Computed values

When the (110) face of ordered Ba0.75Sr0.25O [Pm-3m, #221] is calculated with DFT-r2SCAN, the specific surface energy is 0.62 J/m2.
When the (211) face of CsCl-type TiOs is calculated with DFT-r2SCAN, the specific surface energy is 3.40 J/m2.
When the (100) surface of Zn5SeS4 [I-4m2] is calculated with DFT-r2SCAN, the specific surface energy is 0.51 J/m2.
We ran DFT-r2SCAN on the (0001) face of CoMnN2 [R3m, #160] and found that its specific surface energy is 1.06 J/m2.